Task: estimate the r2SCAN result for an O atom (bonded to 2 In, 1 Ga and 1 Zn; 3.59 Å from the defect) at interstitial H (charge -1; as H on metal; nearest metals In at 1.8 Å, In at 1.9 Å, Ga at 3.1 Å, Ga at 3.2 Å and Zn at 3.4 Å) in a-InGaZnO4 (remark: not checked against measurements; a learned potential made the glass; usually not the lowest form at this charge; includes a lasting rearrangement of the glass; without the cell's charged background, about 0.2 eV higher per unit of positive charge; with the core hole its sign may differ).
Answer: O 1s BE shift (initial state only) vs. mean O BE of the defect-free film 0.20 eV and O 1s binding energy shift in the initial-state approximation, relative to the same atom without the defect -0.28 eV